DFT results

| Formula | Symmetry | System | Method | Remark | ΔE_sub [eV] |
|---|---|---|---|---|---|
| A15 Ti3Au | - | As substitutional on Au, 1 in 8 | GGA-PBEsol | - | -0.79 |
| YIr2Si2 | Cmme | Ta substituting for Y, 1 in 6 | GGA-PBEsol | - | 2.95 |
| ordered Hf0.5Zr1.5C | P-3m1 | P substitutional on C (next to 6 Zr), 1 in 12 | SG4 | doubtful: it includes the strain energy of another functional's geometry | -0.34 |
| Cd3S2Te | Fdd2 | Se substitutional on S (site 3 of 3), 1 in 8 | HSE | doubtful: it includes the strain energy of another functional's geometry | -0.05 |
| AgIBr2 | C2/m | Hg substitutional on Ag, 1 in 8 | r2SCAN+SOC | doubtful: it includes the strain energy of another functional's geometry | 0.40 |
| AgInTe2 | I-42d | P substituting for Te, 1 in 16 | vdW-DF | doubtful: it includes the strain energy of another functional's geometry | 1.08 |
| Ag4Zn | C2/m | Cd substituting for Ag, 1 in 24 | r²SCAN | - | -0.08 |
| CaZnAl | C2/m | Mg substituting for Zn, 1 in 12 | HSE | - | 0.32 |
| TiAg3Zn12 | P4/mmm | Cd substitutional on Ag (site 1 of 2), 1 in 6 | r²SCAN | - | 0.54 |
| Si4CGe3 | Pmm2 | N substitutional on C, 1 in 4 | GGA-PBEsol | - | -1.53 |
| Ni3Cu | C2/m | Fe substitutional on Ni (next to 4 Cu and 8 Ni), 1 in 27 | GGA-PBEsol | - | -0.24 |
| CZTS | I-42m | Se substitutional on Cu, 1 in 10 | r2SCAN+D3(BJ)+SOC | doubtful: it includes the strain energy of another functional's geometry | 2.53 |
| hexagonal tungsten disilicide | P6222 | Bi substitutional on Si, 1 in 18 | r²SCAN | - | 5.27 |
| Ru4FeAl3 | P4/mmm | Mn substituting for Fe, 1 in 4 | GGA-PBEsol | - | -0.39 |
| aluminum vanadate | F-43m | Cd substitutional on Al, 1 in 8 | GGA-PBEsol | - | 7.01 |
| HfNbCr4 | F-43m | Co substitutional on Cr, 1 in 16 | optB86b-vdW | doubtful: it includes the strain energy of another functional's geometry | 0.03 |
| tungsten monoboride | C2/c | In substitutional on W, 1 in 14 | GGA-PBEsol | - | 3.97 |
| HfPtSi | Pnma | Cu substitutional on Si, 1 in 8 | AM05 | doubtful: it includes the strain energy of another functional's geometry | 2.00 |
| Y2IrNi3 | R-3m | Co substitutional on Ir, 1 in 4 | MACE-MPA-0 (machine-learned potential) | - | 1.31 |
| chalcopyrite zinc tin phosphide | I-42d | Mo substitutional on Zn, 1 in 8 | r²SCAN | - | 1.89 |
| BaMg2AgGe | I4mm | Sn substituting for Ge, 1 in 5 | HSE | doubtful: it includes the strain energy of another functional's geometry | 0.00 |
| zirconium triselenide | P21/m | Zn substitutional on Se (site 2 of 3), 1 in 24 | r²SCAN | doubtful: it includes the strain energy of another functional's geometry | 0.39 |
| W2SSe3 | P3m1 | Sb substituting for W (site 4 of 4), 1 in 12 | r2SCAN+rVV10 | - | 4.82 |
| LiLa2FeO6 | R-3 | Ti substitutional on La, 1 in 8 | GGA-PBEsol | not the ground state | 1.95 |
| NaBTiO4 | I-4 | Zn substitutional on B, 1 in 5 | r2SCAN+D3(BJ) | doubtful: it includes the strain energy of another functional's geometry | 5.29 |
| Zr3AlC2 MAX phase | - | Ti substitutional on Al, 1 in 6 | r²SCAN | - | 1.64 |
| NbTe3 | - | Ta substitutional on Nb in a sheet, 1 in 8 | GGA-PBEsol | - | 0.33 |
| ordered In0.375Ga0.375Al0.25Sb | Cm | Si substitutional on Ga (site 1 of 3), 1 in 9 | r²SCAN | doubtful | 1.35 |
| Ti4InC2P | P-6m2 | Mg substitutional on Ti (site 2 of 2), 1 in 16 | vdW-DF3-opt1 | doubtful: it includes the strain energy of another functional's geometry | 2.25 |
| CoNiCuAl2 | P3m1 | Pt substitutional on Cu, 1 in 6 | r²SCAN | - | -1.12 |
| D022 vanadium trialuminide | - | Ag substitutional on vanadium, 1 in 9 | HSE | - | 2.62 |
| Y2PTe | R3m | La substitutional on Y (3-fold site), 1 in 14 | PET-MAD-S 1.6 (machine-learned potential) | - | 0.05 |